Calculated properties

| formula | space group | system | method | remark | low-field Hall coefficient R$_0$ for H ∥ a at T = 295 K [×10⁻¹⁰ m³/C] | initial slope dρ_H/dB of the ordinary Hall resistivity at 295 K for B ∥ c (negative if electron-like) [×10⁻¹⁰ m³/C] | low-field ordinary Hall constant at 295 K, averaged over field directions (positive if hole-like) [×10⁻¹⁰ m³/C] |
|---|---|---|---|---|---|---|---|
| Zr6CuBi2 | P-62m | r2SCAN structure | LAK + Boltzmann transport with a constant relaxation time | the same calculation in r2SCAN missed its lab check on Hall coefficients for a constant mean free path; so anisotropic that a polycrystal's value can lie far from the mean | 1.29 | 30.1 | 10.9 |
| tetragonal Zr$_2$Ir | I4/mcm, #140 | r2SCAN lattice parameters and atomic positions | HSE06 + Boltzmann transport with a constant relaxation time | the same calculation in r2SCAN missed its lab check on Hall coefficients for a constant mean free path; the lattice has imaginary phonons at 295 K in one or more functionals; the mean Hall coefficient's sign depends on the scattering that is assumed | 3.24 | -4.84 | 0.547 |